DFT results

orthorhombic LaAgRuO₄ (Pmc2₁) was studied in r2SCAN meta-GGA, where its calculated band gap equals 0.00 eV.